## monoclinic CoRh2S4 (C2/m)
r2SCAN+rVV10 results
enthalpy of formation: -0.58 eV per atom

## cubic neodymium pyrogermanate (Fd-3m), F incorporated on the O sublattice
a hydrogen-like model (on r2SCAN+rVV10's band mass) results
remark: a hydrogen-like estimate; 4f levels left out
F donor level below the conduction band minimum (HSE06): 0.01 eV
min(E_T − E_V, E_C − E_T) for the deepest defect level in HSE06: 0.01 eV